DFT results

[HSE06] KNaSrCaCl6 (R3), on the lattice of KNaSrCaBr6: calculated direct gap Eg,dir = 6.204 eV